Relaxed structures from a DFT study of a Ga vacancy near the interface of Al2O3 on As-terminated In0.5Ga0.5As(001)

They can include metastable forms and reference structures, such as a clean host or a free molecule. Learned potentials proposed many of the starting structures, and made any amorphous part.

A periodic cell (Al116As112Ga47H8In48O162, charge -2, net moment 1 μB), relaxed in HSE06:
493
Lattice="11.849 11.7451 0 -11.849 11.7451 0 -0.5169 -0.4714 31.2563" pbc="T T T"
As 4.167 4.728 0.195
As -10.894 12.483 0.23
As 0.954 12.486 0.228
As -3.902 13.808 0.226
As 7.946 13.806 0.229
As 4.167 16.471 0.196
As -3.71 7.734 0.275
As -3.712 19.484 0.275
As -1.177 4.84 0.396
H 5.267 5.764 0.372
As -1.179 16.591 0.399
H 5.268 17.506 0.372
As 0.686 6.507 0.49
As 0.688 18.256 0.491
As -8.366 9.36 0.633
As 3.483 9.366 0.632
As -2.229 9.688 0.647
As 9.621 9.692 0.645
In -0.024 2.762 1.567
In -6.041 8.721 1.555
In 5.806 8.725 1.558
Ga -9.166 11.484 1.618
Ga 2.682 11.488 1.617
In -0.028 14.508 1.564
In -6.104 14.701 1.675
In 5.747 14.702 1.676
Ga -3.306 11.747 1.755
Ga 8.546 11.751 1.758
Ga 2.648 5.727 1.902
Ga -2.82 5.931 1.876
In -0.131 8.613 1.89
Ga 2.65 17.473 1.901
Ga -2.823 17.68 1.877
In -0.13 20.362 1.888
As -7.706 13.07 3.018
As 4.146 13.074 3.018
As -4.443 4.412 3.122
As -1.742 13.139 3.109
As 10.109 13.142 3.114
As -4.447 16.158 3.119
As 4.209 7.203 3.184
As -4.583 10.171 3.21
As 7.267 10.179 3.209
As 4.214 18.944 3.186
As 1.443 4.12 3.294
As 1.416 10.141 3.303
As 1.44 15.871 3.291
As 1.417 21.884 3.306
As -1.681 7.289 3.518
As -1.682 19.041 3.517
In -6.17 11.67 4.649
Ga -3.136 14.575 4.6
Ga 8.719 14.581 4.608
In 5.737 5.728 4.702
Ga 2.826 8.65 4.696
In -0.238 11.624 4.675
In 11.615 11.629 4.679
In 5.684 11.679 4.652
Ga -8.973 14.481 4.702
Ga 2.876 14.486 4.692
In 5.749 17.478 4.707
Ga 2.825 20.386 4.693
In -0.098 5.65 4.785
Ga -3.174 8.753 4.785
Ga 8.675 8.761 4.784
In -0.104 17.396 4.781
As -7.694 10.154 6.147
As 4.158 10.17 6.149
As -10.403 13.039 6.139
As -4.507 13.102 6.09
As 1.441 13.051 6.127
As 7.347 13.111 6.099
As -1.784 4.238 6.178
As 4.2 4.221 6.179
As -4.523 7.221 6.191
As 1.478 7.186 6.181
As -1.78 10.187 6.215
As 10.066 10.198 6.215
As -1.798 15.987 6.166
As 4.205 15.967 6.178
As 1.466 18.933 6.186
As -4.541 18.978 6.169
In -0.128 2.793 7.63
Ga 2.823 5.722 7.649
In -0.153 8.661 7.635
Ga 2.792 11.612 7.641
Ga -3.157 11.657 7.63
Ga 8.701 11.669 7.644
In -0.157 14.526 7.61
Ga -3.158 17.5 7.631
Ga 2.814 17.456 7.632
In -0.169 20.413 7.643
Ga -3.116 5.757 7.658
In -6.104 8.704 7.658
In 5.741 8.708 7.661
Ga -9.058 11.585 7.653
In -6.06 14.518 7.665
In 5.803 14.536 7.671
As 1.469 4.248 9.098
As -4.475 4.291 9.134
As -1.721 7.196 9.148
As 4.185 7.189 9.093
As -10.429 10.132 9.125
As -4.487 10.167 9.107
As 1.43 10.15 9.098
As 7.349 10.19 9.103
As -7.673 13.041 9.105
As -1.767 13.086 9.087
As 4.178 13.073 9.117
As 10.105 13.093 9.095
As -4.509 16.043 9.109
As 1.416 16.018 9.084
As 4.16 18.933 9.09
As -1.798 18.967 9.108
Ga 2.823 8.669 10.548
Ga -3.133 14.563 10.547
In -0.16 -0.11 10.602
Ga -3.054 2.842 10.583
In 5.66 5.645 10.644
In -6.114 5.744 10.597
In -0.088 5.702 10.633
Ga -3.111 8.704 10.589
Ga 8.676 8.704 10.609
In -6.07 11.609 10.615
In -0.178 11.613 10.566
In 5.791 11.636 10.63
Ga -8.938 14.587 10.609
Ga 2.795 14.562 10.557
In -0.226 17.453 10.563
Ga 2.786 20.373 10.575
As -4.512 7.224 12.031
As 7.246 7.235 12.021
As -7.654 10.065 12.017
As 4.22 10.091 12.012
As 1.387 13.141 12.004
As -10.432 13.159 12.015
As -4.503 13.162 12.048
As 7.406 13.161 12.046
As 1.367 18.912 12.021
As -1.676 4.213 12.112
As 1.494 7.24 12.053
As -1.741 10.167 12.074
As 10.085 10.175 12.062
As -1.787 15.975 12.066
As 4.148 16.004 12.075
As 3.961 4.409 12.159
Ga -9.047 11.616 13.342
Ga 2.799 11.602 13.323
Ga -3.128 5.723 13.43
Ga -3.251 17.469 13.418
In -0.128 8.661 13.545
Ga -3.093 11.737 13.497
Ga 8.774 11.722 13.537
In -6.182 14.652 13.463
Ga 2.685 17.428 13.511
In -0.196 20.397 13.522
In -6.081 8.643 13.599
In -0.176 14.549 13.604
In 5.818 14.592 13.569
In -0.024 2.854 13.736
In 5.644 8.569 13.682
As 3.732 7.057 14.761
As -10.427 10.241 14.83
As -7.729 13.028 14.84
As 4.153 13.012 14.809
As -1.802 7.122 14.912
As 7.383 10.236 14.884
As -4.424 10.255 14.906
As 1.446 10.279 14.863
As -1.899 18.885 14.875
As -4.625 16.169 15.035
As 4.024 18.881 14.957
As -4.507 4.425 15.06
As 1.385 15.997 15.147
As -1.678 1.349 15.155
As 1.56 4.278 15.236
As -1.727 13.104 15.151
Ga -3.025 8.766 16.313
Ga 2.884 8.817 16.269
Ga 8.745 8.762 16.328
Ga -9.007 8.874 16.309
In -6.224 11.548 16.346
In 5.318 5.752 16.447
In 5.636 11.536 16.367
Ga 2.789 14.29 16.426
Ga -3.206 14.7 16.425
Ga -3.111 2.942 16.475
In -0.234 5.7 16.503
Ga -9.19 14.208 16.511
In -0.339 17.538 16.477
In -6.303 5.728 16.573
In -11.937 11.498 16.639
In -0.093 11.528 16.625
As 6.509 7.949 17.497
As -5.258 7.983 17.515
As 0.744 7.977 17.5
As 0.727 19.724 17.508
H -3.404 12.09 17.713
H 8.426 12.082 17.727
As -4.529 13.107 17.748
As 7.323 13.123 17.738
As 2.119 12.351 17.795
As -7.303 15.219 17.783
As 4.578 15.272 17.777
As -1.193 9.468 17.926
As -7.154 9.611 17.874
As 4.697 9.625 17.907
As -9.704 12.186 17.852
As -1.229 21.193 17.927
As -1.867 16.25 18.244
As -1.879 4.53 18.265
H 1.069 7.724 18.96
H 1.04 19.408 18.957
Al 2.986 3.962 19.431
Al 3.004 15.705 19.443
O -2.254 11.511 19.747
O 9.58 11.501 19.747
O 1.387 4.664 19.763
O -4.98 5.902 19.841
O 1.404 16.412 19.761
O -4.969 17.637 19.828
Al -0.187 3.742 19.856
Al -4.939 7.846 19.907
Al 6.902 7.827 19.887
Al -0.173 15.495 19.859
O -0.019 1.951 19.96
Al -3.225 5.707 19.979
O -0.007 13.708 19.983
Al -3.213 17.454 19.965
Al -10.295 12.779 20.096
Al 1.569 12.8 20.09
O -4.914 9.616 20.2
O 6.938 9.588 20.195
Al -4.378 13.486 20.166
Al 7.453 13.477 20.154
O -7.325 12.128 20.317
O 4.467 12.104 20.336
O -3.088 7.483 20.413
O -3.08 19.225 20.396
Al -1.465 1.046 20.495
O -2.736 2.322 20.528
Al -3.526 10.673 20.512
Al 8.301 10.666 20.51
Al 5.569 10.789 20.528
Al -1.452 12.798 20.501
O -2.716 14.08 20.524
O 3.806 5.166 20.564
Al -6.237 10.832 20.593
O 3.816 16.916 20.573
Al -7.338 13.759 20.684
O -9.13 14.252 20.689
O 2.74 14.265 20.698
O 6.104 14.536 20.71
O -5.719 14.554 20.698
Al 4.503 13.717 20.757
Al 5.469 5.734 20.864
Al -6.38 5.753 20.886
O -4.73 11.916 20.933
O 7.077 11.901 20.89
Al 2.118 5.84 21.044
Al 2.127 17.59 21.047
O -6.403 7.517 21.097
O 5.44 7.497 21.081
O -10.739 11.638 21.325
O 1.119 11.625 21.288
O 2.618 7.519 21.41
O 2.626 19.271 21.411
O -0.707 3.846 21.596
O -3.109 4.954 21.611
O 0.378 6.381 21.611
O -0.702 15.611 21.592
O -3.103 16.703 21.598
O 0.389 18.132 21.605
Al -2.022 8.25 21.661
Al -2.028 19.999 21.653
O -0.322 8.883 21.852
O -2.722 9.881 21.878
O 9.119 9.883 21.877
O -0.324 20.63 21.857
Al -2.52 3.315 22.013
Al -7.713 8.329 22.003
Al 4.137 8.31 21.994
O -7.128 10.047 22.001
O 4.716 10.027 21.986
Al -2.514 15.07 22.012
O -1.367 0.737 22.279
O -1.358 12.486 22.283
O -5.608 5.127 22.413
Al 1.068 7.845 22.392
Al 0.633 10.395 22.365
Al -5.663 15.068 22.449
O -5.606 16.871 22.401
Al 1.072 19.596 22.39
Al 0.627 22.14 22.381
O 1.986 4.756 22.497
O -7.419 14.409 22.47
O 4.427 14.402 22.502
Al 6.186 15.069 22.459
O 1.989 16.509 22.503
Al 2.709 3.173 22.65
Al 0.19 4.969 22.627
Al 0.192 16.728 22.628
O -4.047 14.299 22.656
O 7.796 14.295 22.66
Al 2.71 14.931 22.681
Al -3.922 5.892 22.919
Al -3.926 17.636 22.905
O -2.585 7.17 22.99
O -9.935 9.395 23.036
O 1.909 9.393 23.035
O -2.591 18.916 22.98
Al -2.119 10.866 23.211
Al 9.726 10.868 23.208
Al -0.429 1.846 23.311
O 1.243 2.428 23.28
Al -0.429 13.594 23.319
O 1.244 14.171 23.287
Al 4.789 10.974 23.546
Al -7.06 10.986 23.562
O -1.747 2.989 23.671
O -7.751 7.728 23.712
O 4.095 7.721 23.707
O -1.74 14.744 23.668
O -0.451 10.73 23.82
O -5.959 12.493 23.754
O 5.889 12.487 23.756
O -0.458 22.472 23.828
O -3.386 11.767 24.016
O 8.46 11.764 24.017
Al -4.381 13.229 24.014
Al 7.466 13.225 24.021
O 1.234 7.286 24.089
O -8.314 12.263 24.103
O 3.535 12.257 24.098
O 1.236 19.036 24.087
O -4.768 7.035 24.246
O -4.771 18.771 24.246
O -0.406 5.161 24.314
O 6.117 9.995 24.349
O -5.73 14.899 24.308
O 6.12 14.896 24.317
O -0.403 16.915 24.315
O -3.528 4.854 24.385
O -5.729 10.005 24.358
Al -7.219 13.697 24.411
Al 4.63 13.688 24.418
O -3.526 16.599 24.373
Al 2.574 8.563 24.548
O -2.813 9.434 24.522
O 9.033 9.427 24.521
O 3.224 3.289 24.589
Al -3.051 7.714 24.625
Al -9.273 8.567 24.553
O 3.22 15.037 24.599
Al -3.053 19.452 24.62
Al -6.469 7.179 24.778
Al 5.377 7.176 24.774
O -8.091 9.972 24.839
O 3.757 9.968 24.833
Al -1.889 4.278 24.887
Al -4.15 10.443 24.944
Al 7.695 10.435 24.938
Al -1.888 16.032 24.887
O -0.009 1.401 24.986
O -0.015 13.147 24.993
Al -5.175 4.643 25.087
Al -5.174 16.393 25.077
Al 1.547 2.397 25.171
O 5.098 5.472 25.25
Al 1.542 14.139 25.181
Al 0.824 6.065 25.316
O 5.1 17.22 25.253
Al 0.823 17.821 25.317
Al -11.973 11.471 25.392
Al -0.125 11.468 25.389
Al 3.021 11.449 25.65
Al -8.829 11.454 25.655
Al 3.589 4.6 25.783
O -3.951 13.414 25.804
O 7.896 13.411 25.809
Al 3.59 16.349 25.79
O 2.484 5.902 25.936
O -10.493 10.745 25.935
O 1.355 10.744 25.934
O 2.481 17.647 25.938
O -2.278 6.985 25.962
Al -6.541 9.844 25.975
Al 5.305 9.841 25.967
O -2.273 18.724 25.955
O 1.001 3.691 26.211
O -6.913 13.727 26.246
O 4.935 13.722 26.25
O 0.997 15.432 26.219
O -6.531 8.086 26.307
O 5.316 8.084 26.304
O 2.228 8.438 26.306
O 2.461 13.046 26.263
O -9.389 13.051 26.264
O 2.228 20.183 26.309
O -1.986 3.449 26.442
O -1.985 15.198 26.438
O -1.516 11.797 26.479
O 10.337 11.803 26.483
Al -2.33 1.668 26.602
O -4.75 10.242 26.581
O 7.095 10.24 26.575
Al -2.327 13.414 26.596
Al -5.298 14.095 26.737
Al 6.549 14.091 26.742
O -5.029 15.857 26.729
O 6.817 15.853 26.737
O 0.306 6.699 26.899
O -7.435 11.112 26.862
O 4.412 11.107 26.858
O 0.305 18.449 26.902
Al -1.247 7.543 27.236
Al -1.252 19.29 27.235
O -0.699 9.245 27.264
Al 1.142 9.555 27.334
O -0.7 20.992 27.264
Al 1.141 21.3 27.335
O 3.502 3.853 27.436
O 3.505 15.597 27.44
Al 2.154 6.986 27.458
Al -8.348 13.779 27.515
Al 3.499 13.777 27.517
Al 2.152 18.73 27.464
Al 1.12 3.656 27.951
Al -6.641 7.615 28.041
Al 5.207 7.616 28.038
Al -1.22 10.822 27.978
Al 10.631 10.823 27.98
Al 1.116 15.401 27.957
O 3.835 6.527 28.244
Al -4.163 10.019 28.243
Al 7.686 10.017 28.236
O 3.835 18.271 28.245
Al -2.153 3.708 28.296
Al -5.089 4.848 28.336
Al -2.154 15.455 28.291
Al -5.089 16.595 28.329
O -2.475 1.936 28.369
O -5.259 6.581 28.426
O 6.59 6.583 28.424
O -3.456 8.468 28.389
O 8.397 8.467 28.381
O -11.382 11.121 28.376
O 0.466 11.122 28.374
O -2.474 13.681 28.363
O -4.952 13.775 28.403
O 6.896 13.772 28.407
O 1.853 2.125 28.598
O 1.787 8.447 28.647
Al -7.096 11.222 28.623
Al 4.753 11.218 28.619
O 1.853 13.87 28.598
O 1.788 20.194 28.649
O -0.487 4.099 28.658
O -3.382 4.912 28.749
O 1.69 5.281 28.694
O -2.803 11.118 28.694
O 9.045 11.116 28.692
O -0.49 15.845 28.66
O -3.384 16.658 28.747
O 1.688 17.027 28.695
O -1.501 6.753 28.825
O -7.137 9.158 28.769
O 4.711 9.157 28.768
O -1.504 18.499 28.825
O -7.395 13.084 28.882
O 4.454 13.08 28.882
Al 3.616 4.888 28.957
O -5.302 11.178 28.99
O 6.547 11.175 28.986
Al 3.617 16.632 28.961
Al -3.405 6.86 29.097
Al -3.407 18.606 29.097
O -8.864 11.039 29.171
O 2.983 11.037 29.166
Al 7.99 12.55 29.185
Al -3.857 12.554 29.183
O -6.422 15.841 29.191
O 5.427 15.839 29.197
Al -0.08 5.722 29.337
Al -10.29 12.202 29.339
Al 1.559 12.201 29.338
Al -0.084 17.468 29.34
Al -8.778 9.279 29.576
Al 3.07 9.278 29.573
Al -6.178 14.1 29.677
Al 5.669 14.097 29.68
H -2.34 9.433 30.471
H -2.342 21.182 30.468

A periodic cell (Al116As112Ga47H8In48O162, charge -3), relaxed in HSE06:
493
Lattice="11.849 11.7451 0 -11.849 11.7451 0 -0.5169 -0.4714 31.2563" pbc="T T T"
As 4.161 4.723 0.191
As -10.9 12.485 0.224
As 0.95 12.487 0.226
As -3.908 13.811 0.223
As 7.942 13.807 0.227
As 4.16 16.468 0.193
As -3.717 7.733 0.271
As -3.719 19.483 0.271
As -1.186 4.835 0.391
H 5.262 5.757 0.373
As -1.186 16.587 0.395
H 5.261 17.501 0.373
As 0.679 6.503 0.487
As 0.678 18.255 0.49
As -8.377 9.359 0.629
As 3.476 9.364 0.63
As -2.235 9.687 0.645
As 9.613 9.691 0.644
In -0.033 2.759 1.569
In -6.054 8.722 1.557
In 5.795 8.721 1.565
Ga -9.176 11.483 1.617
Ga 2.674 11.484 1.619
In -0.033 14.507 1.565
In -6.113 14.697 1.677
In 5.739 14.697 1.679
Ga -3.311 11.748 1.753
Ga 8.539 11.748 1.76
Ga 2.641 5.721 1.902
Ga -2.829 5.927 1.871
In -0.139 8.607 1.892
Ga 2.64 17.472 1.897
Ga -2.831 17.677 1.873
In -0.141 20.36 1.891
As -7.716 13.067 3.016
As 4.137 13.069 3.02
As -4.452 4.408 3.121
As -1.749 13.139 3.107
As 10.101 13.138 3.115
As -4.456 16.158 3.117
As 4.2 7.197 3.186
As -4.592 10.175 3.204
As 7.26 10.176 3.21
As 4.2 18.941 3.183
As 1.433 4.118 3.295
As 1.409 10.136 3.303
As 1.435 15.87 3.291
As 1.406 21.884 3.306
As -1.692 7.283 3.517
As -1.693 19.036 3.517
Ga -3.144 14.575 4.6
Ga 8.711 14.576 4.613
In 5.728 5.724 4.708
Ga 2.814 8.643 4.704
In -0.246 11.622 4.676
In 11.605 11.626 4.687
In -6.179 11.67 4.651
In 5.674 11.672 4.659
Ga -8.983 14.477 4.704
Ga 2.866 14.484 4.696
In 5.733 17.472 4.703
Ga 2.815 20.386 4.696
In -0.106 5.648 4.792
Ga -3.185 8.753 4.78
Ga 8.663 8.753 4.791
In -0.111 17.394 4.784
As -7.706 10.156 6.148
As -10.416 13.04 6.142
As 1.434 13.048 6.126
As -4.517 13.105 6.088
As 7.338 13.103 6.102
As -1.795 4.232 6.179
As 4.189 4.216 6.179
As -4.545 7.222 6.176
As 1.469 7.181 6.188
As -1.793 10.187 6.207
As 4.149 10.162 6.153
As 10.056 10.191 6.22
As -1.805 15.985 6.167
As 4.198 15.959 6.182
As 1.459 18.931 6.19
As -4.555 18.976 6.177
In -0.133 2.8 7.645
Ga -3.141 5.758 7.645
In -0.17 8.663 7.638
Ga 2.775 11.601 7.646
Ga -3.166 11.658 7.628
In -0.164 14.521 7.613
Ga -3.169 17.495 7.637
Ga 2.808 17.45 7.638
Ga 2.813 5.709 7.665
In -6.114 8.705 7.658
In 5.715 8.691 7.681
Ga -9.066 11.59 7.657
Ga 8.688 11.66 7.656
In -6.07 14.519 7.67
In 5.792 14.523 7.683
In -0.178 20.409 7.652
As -4.484 4.284 9.132
As 1.434 4.268 9.117
As -1.762 7.195 9.116
As 4.148 7.191 9.11
As -10.436 10.132 9.129
As 1.421 10.143 9.094
As -4.503 10.174 9.103
As 7.334 10.177 9.111
As -7.689 13.052 9.111
As -1.776 13.085 9.087
As 4.171 13.053 9.124
As 10.095 13.088 9.098
As -4.522 16.046 9.118
As 1.411 16.008 9.09
As 4.154 18.931 9.093
As -1.807 18.96 9.114
Ga -3.141 14.56 10.549
In -0.165 -0.107 10.61
Ga -3.058 2.84 10.594
In -6.117 5.738 10.6
In -0.094 5.814 10.644
Ga 2.689 8.592 10.599
Ga -3.118 8.71 10.577
Ga 8.663 8.695 10.622
In -6.081 11.618 10.615
In -0.188 11.599 10.56
Ga 2.789 14.543 10.565
Ga -8.953 14.612 10.617
In -0.231 17.446 10.569
Ga 2.782 20.374 10.581
In 5.637 5.649 10.651
In 5.762 11.597 10.656
As -4.511 7.218 12.025
As 7.236 7.225 12.037
As 4.183 10.033 12.009
As -7.657 10.067 12.022
As 1.39 13.113 12.01
As 7.394 13.146 12.043
As -10.433 13.162 12.019
As 1.365 18.908 12.024
As -1.669 4.231 12.086
As 1.606 7.05 12.14
As -1.734 10.146 12.074
As 10.079 10.172 12.065
As -4.494 13.147 12.053
As -1.788 15.966 12.072
As 4.143 15.994 12.075
As 3.97 4.399 12.191
Ga 2.799 11.561 13.338
Ga -3.121 5.714 13.428
In -0.062 8.575 13.412
Ga -9.046 11.623 13.35
Ga -3.252 17.461 13.43
Ga -3.078 11.712 13.483
Ga 8.765 11.718 13.544
In -6.165 14.641 13.46
Ga 2.684 17.419 13.513
In -0.2 20.395 13.525
In -6.077 8.636 13.593
In -0.17 14.532 13.599
In 5.813 14.578 13.57
In -0.026 2.875 13.725
In 5.612 8.534 13.712
As 3.76 6.976 14.843
As -10.427 10.24 14.831
As 1.445 10.209 14.848
As 4.151 12.995 14.81
As -1.78 7.128 14.876
As -4.415 10.242 14.902
As 7.38 10.218 14.882
As -7.716 13.024 14.853
As -1.898 18.884 14.883
As 4.025 18.876 14.955
As -1.674 1.354 15.147
As -4.512 4.42 15.054
As -1.708 13.074 15.143
As 1.385 15.986 15.148
As -4.606 16.145 15.056
As 1.575 4.258 15.259
Ga -3.004 8.746 16.293
Ga 2.907 8.78 16.286
Ga 8.755 8.769 16.341
Ga -9.004 8.871 16.307
In -6.211 11.531 16.345
In 5.645 11.526 16.367
Ga 2.79 14.273 16.427
Ga -3.179 14.67 16.416
Ga -3.108 2.945 16.466
In -0.235 5.704 16.481
In 5.382 5.75 16.503
Ga -9.183 14.18 16.535
In -0.335 17.533 16.479
In -6.3 5.725 16.573
In -11.939 11.499 16.636
In -0.071 11.484 16.602
As -5.252 7.978 17.512
As 0.746 7.964 17.514
As 6.555 7.961 17.536
As 0.734 19.721 17.507
H -3.384 12.061 17.713
H 8.43 12.088 17.728
As -4.504 13.083 17.747
As 7.326 13.129 17.729
As 2.124 12.334 17.796
As -7.289 15.167 17.844
As 4.576 15.266 17.779
As -1.193 9.452 17.928
As -7.152 9.602 17.875
As 4.733 9.627 17.939
As -9.707 12.159 17.866
As -1.217 21.193 17.933
As -1.881 4.538 18.26
As -1.859 16.244 18.251
H 1.045 7.683 18.975
H 1.052 19.404 18.955
Al 2.972 3.969 19.433
Al 3.007 15.707 19.445
O 1.379 4.673 19.764
O -4.979 5.902 19.844
O -2.242 11.509 19.756
O 9.575 11.499 19.754
O 1.409 16.415 19.766
O -4.959 17.635 19.847
Al -0.195 3.745 19.852
Al -4.938 7.85 19.904
Al 6.918 7.827 19.915
Al -0.168 15.494 19.864
O -0.024 1.953 19.956
Al -3.224 5.708 19.977
O 0.005 13.708 19.988
Al -3.202 17.451 19.971
Al -10.298 12.782 20.1
Al 1.578 12.794 20.089
Al 7.45 13.479 20.141
O -4.912 9.62 20.198
O 6.945 9.578 20.244
Al -4.357 13.481 20.161
O -7.305 12.149 20.307
O -3.089 7.484 20.417
O 4.454 12.104 20.352
O -3.066 19.22 20.41
Al -1.469 1.046 20.493
O -2.739 2.322 20.529
Al -3.52 10.671 20.512
Al 8.296 10.67 20.524
Al 5.554 10.777 20.505
Al -1.437 12.795 20.505
O -2.701 14.078 20.53
O 3.802 5.173 20.564
Al -6.23 10.847 20.59
Al -7.32 13.801 20.596
O 3.819 16.919 20.576
O -9.146 14.255 20.693
O 2.741 14.269 20.703
O 6.107 14.539 20.71
O -5.682 14.565 20.69
Al 4.505 13.721 20.754
Al 5.472 5.73 20.871
Al -6.378 5.757 20.888
O -4.716 11.917 20.939
O 7.066 11.905 20.874
Al 2.115 5.845 21.046
Al 2.131 17.592 21.049
O -6.4 7.52 21.1
O 5.442 7.49 21.095
O -10.744 11.646 21.335
O 1.118 11.625 21.293
O 2.615 7.523 21.416
O 2.629 19.275 21.411
O -0.707 3.842 21.597
O -3.107 4.954 21.612
O 0.375 6.381 21.619
O -0.692 15.606 21.6
O -3.09 16.702 21.606
O 0.393 18.134 21.609
Al -2.021 8.25 21.662
Al -2.023 20.003 21.662
O -0.322 8.883 21.854
O -2.722 9.88 21.883
O 9.127 9.889 21.887
O -0.319 20.633 21.861
Al -2.521 3.314 22.012
Al -7.71 8.336 22
Al 4.137 8.309 21.997
O 4.707 10.025 21.984
O -7.128 10.056 21.995
Al -2.507 15.067 22.017
O -1.368 0.741 22.281
O -1.352 12.484 22.289
O -5.607 5.128 22.417
Al 1.066 7.845 22.398
Al 0.632 10.394 22.368
O -7.408 14.422 22.441
Al -5.657 15.061 22.44
O -5.598 16.868 22.409
Al 1.077 19.599 22.389
Al 0.628 22.142 22.384
O 1.989 4.753 22.493
O 4.43 14.404 22.504
Al 6.188 15.07 22.458
O 1.995 16.514 22.509
Al 2.714 3.162 22.611
Al 0.195 4.964 22.626
Al 0.198 16.729 22.631
O -4.037 14.3 22.664
O 7.797 14.298 22.665
Al 2.714 14.932 22.676
Al -3.92 5.893 22.917
Al -3.92 17.635 22.906
O -2.584 7.17 22.993
O -9.931 9.4 23.035
O 1.904 9.393 23.043
O -2.586 18.918 22.989
Al -2.118 10.871 23.211
Al 9.732 10.88 23.209
Al -0.424 1.852 23.305
O 1.248 2.432 23.272
Al -0.422 13.597 23.319
O 1.249 14.175 23.289
Al 4.788 10.975 23.538
Al -7.059 10.993 23.556
O -1.746 2.989 23.672
O -7.749 7.734 23.71
O 4.094 7.722 23.711
O -1.733 14.745 23.675
O -0.452 10.725 23.825
O -5.958 12.494 23.755
O 5.89 12.487 23.76
O -0.456 22.475 23.832
O -3.385 11.767 24.019
O 8.46 11.766 24.02
Al -4.38 13.23 24.016
Al 7.466 13.228 24.023
O 1.235 7.284 24.094
O -8.314 12.269 24.097
O 3.535 12.259 24.098
O 1.239 19.044 24.088
O -4.768 7.036 24.248
O -4.769 18.772 24.25
O -0.404 5.16 24.314
O 6.117 9.995 24.344
O -5.727 14.897 24.305
O 6.12 14.897 24.319
O -0.399 16.919 24.318
O -3.528 4.857 24.386
O -5.731 10.006 24.354
Al -7.218 13.704 24.4
Al 4.631 13.689 24.418
O -3.521 16.601 24.377
O -2.815 9.432 24.527
O 9.034 9.428 24.529
O 3.23 3.289 24.582
Al -3.051 7.713 24.627
Al -9.271 8.573 24.551
Al 2.574 8.562 24.55
O 3.222 15.038 24.601
Al -3.053 19.454 24.625
Al -6.469 7.183 24.776
Al 5.378 7.177 24.774
O -8.091 9.979 24.836
O 3.757 9.97 24.832
Al -1.888 4.279 24.886
Al -4.151 10.442 24.942
Al 7.694 10.435 24.934
Al -1.884 16.034 24.89
O 0 1.407 24.979
O -0.007 13.144 24.991
Al -5.176 4.647 25.085
Al -5.173 16.393 25.069
Al 1.557 2.405 25.157
O 5.1 5.474 25.248
Al 1.547 14.14 25.181
Al 0.827 6.057 25.317
O 5.098 17.224 25.253
Al 0.823 17.831 25.316
Al -11.968 11.481 25.391
Al -0.123 11.467 25.389
Al 3.022 11.45 25.649
Al -8.827 11.461 25.651
Al 3.591 4.6 25.776
O -3.949 13.415 25.805
O 7.897 13.415 25.811
Al 3.589 16.351 25.79
O 2.489 5.904 25.936
O -10.49 10.749 25.933
O 1.356 10.745 25.936
O 2.478 17.648 25.938
O -2.277 6.984 25.963
Al -6.543 9.848 25.971
Al 5.304 9.843 25.963
O -2.272 18.724 25.959
O 1.008 3.699 26.202
O -6.913 13.728 26.241
O 0.998 15.428 26.221
O -6.534 8.091 26.305
O 5.316 8.087 26.303
O 2.229 8.44 26.309
O 2.464 13.046 26.265
O -9.39 13.056 26.26
O 4.936 13.723 26.251
O 2.231 20.186 26.307
O -1.984 3.453 26.443
O -1.983 15.199 26.442
O -1.512 11.802 26.48
O 10.344 11.812 26.482
Al -2.33 1.673 26.603
O -4.753 10.245 26.579
O 7.094 10.243 26.572
Al -2.327 13.416 26.598
Al -5.299 14.099 26.733
Al 6.549 14.095 26.742
O -5.029 15.86 26.724
O 6.815 15.857 26.736
O 0.308 6.697 26.899
O -7.437 11.116 26.86
O 4.413 11.108 26.857
O 0.305 18.455 26.902
Al -1.244 7.543 27.233
Al -1.253 19.295 27.237
O -0.699 9.246 27.263
Al 1.143 9.556 27.334
O -0.699 20.996 27.263
Al 1.142 21.304 27.332
O 3.503 3.856 27.433
O 3.506 15.599 27.44
Al 2.155 6.986 27.459
Al -8.346 13.783 27.509
Al 3.501 13.779 27.517
Al 2.152 18.734 27.463
Al 1.123 3.661 27.943
Al -6.642 7.619 28.039
Al 5.208 7.62 28.037
Al -1.22 10.823 27.978
Al 10.633 10.829 27.978
Al 1.116 15.402 27.957
O 3.837 6.53 28.244
Al -4.166 10.022 28.241
Al 7.688 10.02 28.232
O 3.834 18.274 28.244
Al -2.151 3.712 28.298
Al -5.09 4.851 28.334
Al -2.154 15.457 28.294
Al -5.089 16.599 28.323
O -2.475 1.94 28.37
O -5.261 6.584 28.421
O 6.591 6.587 28.418
O -3.46 8.472 28.389
O 8.4 8.47 28.377
O -11.379 11.125 28.373
O 0.466 11.121 28.375
O -2.474 13.684 28.365
O -4.952 13.779 28.399
O 6.896 13.776 28.406
O 1.853 2.13 28.593
O 1.787 8.448 28.647
Al -7.097 11.227 28.62
Al 4.753 11.218 28.618
O 1.854 13.871 28.6
O 1.788 20.198 28.646
O -0.483 4.103 28.651
O -3.383 4.917 28.746
O 1.692 5.286 28.689
O -2.805 11.121 28.691
O 9.046 11.12 28.686
O -0.489 15.847 28.661
O -3.384 16.661 28.743
O 1.687 17.03 28.694
O -1.502 6.756 28.823
O -7.139 9.161 28.768
O 4.711 9.16 28.768
O -1.504 18.501 28.825
O -7.395 13.088 28.878
O 4.454 13.081 28.882
Al 3.619 4.889 28.955
O -5.305 11.182 28.988
O 6.548 11.176 28.984
Al 3.617 16.635 28.961
Al -3.406 6.864 29.096
Al -3.407 18.609 29.095
O -8.864 11.043 29.171
O 2.983 11.038 29.166
Al -3.859 12.558 29.182
Al 7.989 12.553 29.185
O -6.422 15.846 29.187
O 5.427 15.842 29.197
Al -0.079 5.725 29.333
Al -10.289 12.208 29.337
Al 1.558 12.202 29.339
Al -0.084 17.47 29.34
Al -8.779 9.283 29.574
Al 3.069 9.279 29.574
Al -6.179 14.105 29.674
Al 5.669 14.1 29.681
H -2.345 9.431 30.469
H -2.348 21.182 30.468
